First-principles data

According to RPBE + Boltzmann transport, Ru$_3$ScC (Pm-3m) (remark: the same calculation in r2SCAN missed its lab check) has an electron mean free path λ at 295 K, from the ρλ product and the phonon-limited resistivity of 6.51 nm and a current-weighted electron mean free path at 295 K of 8.33 nm.
At the r2SCAN + Boltzmann transport level, CuNi$_2$Ti (Pmmn) (in the setting with a < b) (remark: this method missed its lab check) shows an electron mean free path in the a direction at 295 K, as the ρλ product over the electron-phonon resistivity of 8.74 nm, a λ$_b$ at 295 K, electron mean free path from (ρλ)_b/ρ$_{ph}$,b of 8.16 nm, an electron mean free path λ along c at 295 K, from the ρλ product and the phonon-limited resistivity of 7.92 nm, a current-weighted average electronic mean free path in the a direction at 295 K of 9.58 nm, a current-weighted average electronic mean free path in the b direction at 295 K of 9.37 nm and a current-weighted electron mean free path along the c axis at 295 K of 9.01 nm.
At the r2SCAN+SOC + Boltzmann transport level, Ag$_3$Pt (Pm-3m) (remark: the same calculation in r2SCAN missed its lab check) shows an electron mean free path λ at 295 K, from the ρλ product and the phonon-limited resistivity of 38.4 nm and a current-weighted electron mean free path at 295 K of 41.4 nm.
At the r2SCAN + Boltzmann transport level, Pd$_2$YSi$_2$ (I4/mmm) (remark: this method missed its lab check) shows an electron mean free path in the a direction at 295 K, as the ρλ product over the electron-phonon resistivity of 7.18 nm, an electron mean free path λ along c at 295 K, from the ρλ product and the phonon-limited resistivity of 8.80 nm, a current-weighted average electronic mean free path in the a direction at 295 K of 8.28 nm and a current-weighted electron mean free path along the c axis at 295 K of 9.48 nm.
At the RPBE + Boltzmann transport level, ZnCdPt$_2$ (P4/mmm) (remark: the same calculation in r2SCAN missed its lab check) shows an electron mean free path in the a direction at 295 K, as the ρλ product over the electron-phonon resistivity of 28.7 nm, an electron mean free path λ along c at 295 K, from the ρλ product and the phonon-limited resistivity of 31.7 nm, a current-weighted average electronic mean free path in the a direction at 295 K of 31.0 nm and a current-weighted electron mean free path along the c axis at 295 K of 33.2 nm.
According to r2SCAN + Boltzmann transport, D022 Ga$_3$Hf (remark: this method missed its lab check) has an electron mean free path in the a direction at 295 K, as the ρλ product over the electron-phonon resistivity of 13.1 nm, an electron mean free path λ along c at 295 K, from the ρλ product and the phonon-limited resistivity of 13.2 nm, a current-weighted average electronic mean free path in the a direction at 295 K of 13.8 nm and a current-weighted electron mean free path along the c axis at 295 K of 13.8 nm.
At the RPBE + Boltzmann transport level, CuPt$_7$ (Fm-3m) (remark: the same calculation in r2SCAN missed its lab check) shows an electron mean free path λ at 295 K, from the ρλ product and the phonon-limited resistivity of 4.96 nm and a current-weighted electron mean free path at 295 K of 6.26 nm.
At the PBEsol + Boltzmann transport level, Ru (elemental ruthenium) shows an electron mean free path in the a direction at 295 K, as the ρλ product over the electron-phonon resistivity of 7.87 nm, an electron mean free path λ along c at 295 K, from the ρλ product and the phonon-limited resistivity of 7.54 nm, a current-weighted average electronic mean free path in the a direction at 295 K of 9.49 nm and a current-weighted electron mean free path along the c axis at 295 K of 9.00 nm.
According to RPBE + Boltzmann transport, tetragonal Ni$_3$Ta (remark: the same calculation in r2SCAN missed its lab check) has an electron mean free path in the a direction at 295 K, as the ρλ product over the electron-phonon resistivity of 13.7 nm, an electron mean free path λ along c at 295 K, from the ρλ product and the phonon-limited resistivity of 12.0 nm, a current-weighted average electronic mean free path in the a direction at 295 K of 14.2 nm and a current-weighted electron mean free path along the c axis at 295 K of 13.3 nm.
According to PBEsol + Boltzmann transport, WRh3 (P63/mmc) (remark: the same calculation in r2SCAN missed its lab check) has an electron mean free path in the a direction at 295 K, as the ρλ product over the electron-phonon resistivity of 5.57 nm, an electron mean free path λ along c at 295 K, from the ρλ product and the phonon-limited resistivity of 4.81 nm, a current-weighted average electronic mean free path in the a direction at 295 K of 7.54 nm and a current-weighted electron mean free path along the c axis at 295 K of 6.38 nm.
According to r2SCAN+SOC + Boltzmann transport, Cu3Au-type Ir$_3$Sc (remark: the same calculation in r2SCAN missed its lab check; the mean free path is too short for Boltzmann transport to be reliable) has an electron mean free path λ at 295 K, from the ρλ product and the phonon-limited resistivity of 2.49 nm and a current-weighted electron mean free path at 295 K of 3.10 nm.
At the r2SCAN + Boltzmann transport level, Ti3SiC2 (P63/mmc) (remark: this method missed its lab check) shows an electron mean free path in the a direction at 295 K, as the ρλ product over the electron-phonon resistivity of 8.81 nm, an electron mean free path λ along c at 295 K, from the ρλ product and the phonon-limited resistivity of 6.16 nm, a current-weighted average electronic mean free path in the a direction at 295 K of 10.1 nm and a current-weighted electron mean free path along the c axis at 295 K of 7.02 nm.
At the r2SCAN + Boltzmann transport level, AlRhLi$_2$ (F-43m) (remark: this method missed its lab check) shows an electron mean free path λ at 295 K, from the ρλ product and the phonon-limited resistivity of 13.0 nm and a current-weighted electron mean free path at 295 K of 13.6 nm.
At the r2SCAN + Boltzmann transport level, anti-NiAs-type rhodium monoboride (remark: this method missed its lab check) shows an electron mean free path in the a direction at 295 K, as the ρλ product over the electron-phonon resistivity of 26.5 nm, an electron mean free path λ along c at 295 K, from the ρλ product and the phonon-limited resistivity of 23.4 nm, a current-weighted average electronic mean free path in the a direction at 295 K of 28.0 nm and a current-weighted electron mean free path along the c axis at 295 K of 24.3 nm.
At the RPBE + Boltzmann transport level, NiAs-type platinum monobismuthide (P6$_3$/mmc) (remark: the same calculation in r2SCAN missed its lab check) shows an electron mean free path in the a direction at 295 K, as the ρλ product over the electron-phonon resistivity of 8.25 nm, an electron mean free path λ along c at 295 K, from the ρλ product and the phonon-limited resistivity of 7.84 nm, a current-weighted average electronic mean free path in the a direction at 295 K of 8.56 nm and a current-weighted electron mean free path along the c axis at 295 K of 8.74 nm.
At the PBEsol + Boltzmann transport level, Rh$_3$LuB$_2$ (P6/mmm) (remark: the same calculation in r2SCAN missed its lab check; the mean free path is too short for Boltzmann transport to be reliable) shows an electron mean free path in the a direction at 295 K, as the ρλ product over the electron-phonon resistivity of 4.03 nm, an electron mean free path λ along c at 295 K, from the ρλ product and the phonon-limited resistivity of 4.21 nm, a current-weighted average electronic mean free path in the a direction at 295 K of 5.09 nm and a current-weighted electron mean free path along the c axis at 295 K of 5.38 nm.
According to r2SCAN+SOC + Boltzmann transport, B2 rhodium aluminide (remark: the same calculation in r2SCAN missed its lab check) has an electron mean free path λ at 295 K, from the ρλ product and the phonon-limited resistivity of 41.6 nm and a current-weighted electron mean free path at 295 K of 59.7 nm.
According to r2SCAN + Boltzmann transport, W (wolfram) has an electron mean free path λ at 295 K, from the ρλ product and the phonon-limited resistivity of 18.0 nm and a current-weighted electron mean free path at 295 K of 19.9 nm.
At the RPBE + Boltzmann transport level, CaCu5 (P6/mmm) (remark: the same calculation in r2SCAN missed its lab check) shows an electron mean free path in the a direction at 295 K, as the ρλ product over the electron-phonon resistivity of 16.9 nm, an electron mean free path λ along c at 295 K, from the ρλ product and the phonon-limited resistivity of 18.7 nm, a current-weighted average electronic mean free path in the a direction at 295 K of 19.0 nm and a current-weighted electron mean free path along the c axis at 295 K of 18.6 nm.
At the r2SCAN + Boltzmann transport level, Fe2P-type dipalladium silicide (remark: this method missed its lab check; the phonons aren't converged) shows an electron mean free path in the a direction at 295 K, as the ρλ product over the electron-phonon resistivity of 8.91 nm, an electron mean free path λ along c at 295 K, from the ρλ product and the phonon-limited resistivity of 7.87 nm, a current-weighted average electronic mean free path in the a direction at 295 K of 9.36 nm and a current-weighted electron mean free path along the c axis at 295 K of 8.59 nm.
At the r2SCAN + Boltzmann transport level, rock-salt TiN (Fm-3m) (remark: this method missed its lab check; the mean free path is too short for Boltzmann transport to be reliable) shows an electron mean free path λ at 295 K, from the ρλ product and the phonon-limited resistivity of 3.66 nm and a current-weighted electron mean free path at 295 K of 3.82 nm.
At the r2SCAN + Boltzmann transport level, theta-copper dialuminide (I4/mcm) (remark: this method missed its lab check) shows an electron mean free path in the a direction at 295 K, as the ρλ product over the electron-phonon resistivity of 15.3 nm, an electron mean free path λ along c at 295 K, from the ρλ product and the phonon-limited resistivity of 13.0 nm, a current-weighted average electronic mean free path in the a direction at 295 K of 16.8 nm and a current-weighted electron mean free path along the c axis at 295 K of 14.6 nm.
According to RPBE + Boltzmann transport, rocksalt zirconium(III) nitride (Fm-3m) (remark: the same calculation in r2SCAN missed its lab check; the phonons aren't converged) has an electron mean free path λ at 295 K, from the ρλ product and the phonon-limited resistivity of 4.87 nm and a current-weighted electron mean free path at 295 K of 5.03 nm.
According to RPBE + Boltzmann transport, tungsten aluminium boride MAB phase (remark: the same calculation in r2SCAN missed its lab check) has an electron mean free path in the a direction at 295 K, as the ρλ product over the electron-phonon resistivity of 10.7 nm, a λ$_b$ at 295 K, electron mean free path from (ρλ)_b/ρ$_{ph}$,b of 8.80 nm, an electron mean free path λ along c at 295 K, from the ρλ product and the phonon-limited resistivity of 10.6 nm, a current-weighted average electronic mean free path in the a direction at 295 K of 12.3 nm, a current-weighted average electronic mean free path in the b direction at 295 K of 9.71 nm and a current-weighted electron mean free path along the c axis at 295 K of 12.2 nm.
According to PBEsol + Boltzmann transport, InMgLi$_2$ (Fm-3m) (remark: the same calculation in r2SCAN missed its lab check) has an electron mean free path λ at 295 K, from the ρλ product and the phonon-limited resistivity of 12.6 nm and a current-weighted electron mean free path at 295 K of 13.3 nm.
According to RPBE + Boltzmann transport, Sc2RuIn (P4/mmm) (remark: the same calculation in r2SCAN missed its lab check) has an electron mean free path in the a direction at 295 K, as the ρλ product over the electron-phonon resistivity of 12.3 nm, an electron mean free path λ along c at 295 K, from the ρλ product and the phonon-limited resistivity of 12.7 nm, a current-weighted average electronic mean free path in the a direction at 295 K of 13.4 nm and a current-weighted electron mean free path along the c axis at 295 K of 13.0 nm.
At the PBEsol + Boltzmann transport level, Mo (molybdenum) shows an electron mean free path λ at 295 K, from the ρλ product and the phonon-limited resistivity of 11.3 nm and a current-weighted electron mean free path at 295 K of 13.0 nm.
According to RPBE + Boltzmann transport, GaPtLi$_2$ (F-43m) (remark: the same calculation in r2SCAN missed its lab check) has an electron mean free path λ at 295 K, from the ρλ product and the phonon-limited resistivity of 9.27 nm and a current-weighted electron mean free path at 295 K of 9.91 nm.
According to r2SCAN + Boltzmann transport, Ni$_3$SrGe$_2$ (P6$_3$/mmc) (remark: this method missed its lab check) has an electron mean free path in the a direction at 295 K, as the ρλ product over the electron-phonon resistivity of 10.8 nm, an electron mean free path λ along c at 295 K, from the ρλ product and the phonon-limited resistivity of 5.99 nm, a current-weighted average electronic mean free path in the a direction at 295 K of 11.2 nm and a current-weighted electron mean free path along the c axis at 295 K of 8.30 nm.
At the r2SCAN + Boltzmann transport level, B2 ScAg (Pm-3m) (remark: this method missed its lab check) shows an electron mean free path λ at 295 K, from the ρλ product and the phonon-limited resistivity of 5.14 nm and a current-weighted electron mean free path at 295 K of 5.27 nm.
At the r2SCAN+SOC + Boltzmann transport level, D022 Pd$_3$Ta (I4/mmm) (remark: the same calculation in r2SCAN missed its lab check) shows an electron mean free path in the a direction at 295 K, as the ρλ product over the electron-phonon resistivity of 15.1 nm, an electron mean free path λ along c at 295 K, from the ρλ product and the phonon-limited resistivity of 14.0 nm, a current-weighted average electronic mean free path in the a direction at 295 K of 15.8 nm and a current-weighted electron mean free path along the c axis at 295 K of 15.6 nm.
At the r2SCAN + Boltzmann transport level, CsCl-type AlOs (remark: this method missed its lab check) shows an electron mean free path λ at 295 K, from the ρλ product and the phonon-limited resistivity of 8.66 nm and a current-weighted electron mean free path at 295 K of 9.21 nm.